With PBEsol on HSE06 geometries, we obtain for Ca on the Zr site next to Cl on the O site in monoclinic ZrO2 (charge 0, spin 1/2, on the O site with 3 Zr at a mean 2.09 Å, about C1 symmetry, nucleus: O with 3 Zr at 2.06 to 2.18 Å, 2.44 Å from the atom with the most spin) (remark: this charge is never the stable one) a Fermi contact hyperfine coupling a_iso of ¹⁷O of -16.6 MHz, an electron–nuclear dipolar coupling constant T for ¹⁷O (A∥ = A_iso + 2T) of -18.7 MHz and a site spin magnetisation (Voronoi-cell integration) of 0.118 electrons.
Calculations on La on the Al site next to Y on the Al site in alpha-Al2O3 (charge +2, spin 1, about C1 symmetry, nucleus: O with 4 Al at 1.86 to 1.99 Å, 2.55 Å from the atom with the most spin) with r2SCAN on HSE06 geometries (remark: in a test radical the isotropic part was over 25% off the all-electron value) yield a Fermi contact hyperfine coupling a_iso of ¹⁷O of -3.46 MHz and an electron–nuclear dipolar coupling constant T for ¹⁷O (A∥ = A_iso + 2T) of -4.03 MHz.
With PBEsol on HSE06 geometries, we obtain for La on the Hf site next to Ta on the Hf site in ferroelectric orthorhombic HfO2 (charge -1, spin 1/2, about C1 symmetry, nucleus: O with 1 Ta at 1.94 Å, 1 Hf at 2.05 Å and 1 La at 2.41 Å, 1.94 Å from the atom with the most spin) (remark: the electron may be partly the host's own) a Fermi contact hyperfine coupling a_iso of ¹⁷O of 3.01 MHz, an electron–nuclear dipolar coupling constant T for ¹⁷O (A∥ = A_iso + 2T) of -2.53 MHz, a ¹⁷O nuclear quadrupole coupling e²Qq/h of -1.20 MHz and a site spin magnetisation (Voronoi-cell integration) of 0.039 electrons.